- pristine Pt(111), one impact of a neutral 6.8 eV Xe atom, angle to normal: 30°, impact parameters: 1.53 Å and 1.72 Å (two top-layer Pt atoms), slab temperature: 0 K, depth origin: topmost host atom, positive downward: r²SCAN molecular dynamics (remark: one trajectory, not a mean) kinetic energy of the target slab 380.6 fs into the simulation 1.98 eV
- Si(100)-(2×1), with one F on each dimer atom, one impact of a neutral 25 eV Ar atom, incident along the normal, aimed at a point 0.1 Å from the highest atom, which is F, on a line that passes 0.11 Å from F 1.5 Å above the top and 0.60 Å from Si at the top, slab at 0 K, depths below the host's highest atom, negative above it: r²SCAN molecular dynamics (remark: one trajectory, not a mean) kinetic energy of the target slab 483.3 fs into the simulation 5.96 eV
- fluorinated monoclinic HfO₂(1̄11) at a coverage of 18.3 F nm⁻², one impact of a neutral 25 eV H atom, incident along the normal, aimed at a point 0.1 Å from the highest Hf atom, on a line that passes 0.54 Å from F 1.8 Å above the top and 0.10 Å from Hf at the top, slab at 0 K, depths below the host's highest atom, negative above it: r²SCAN molecular dynamics (remark: one trajectory, not a mean) kinetic energy of the target slab 16.7 fs into the simulation 1.80 eV, kinetic energy of the target slab 57.3 fs into the simulation 1.38 eV
- pristine W(100), one impact of a neutral 25 eV He atom, incidence: normal, impact parameters: 1.87 Å and 1.94 Å (two first-layer W atoms), slab temperature: 0 K, depth origin: topmost host atom, positive downward: r²SCAN molecular dynamics (remark: one trajectory, not a mean) kinetic energy of the target slab 66.7 fs into the simulation 0.47 eV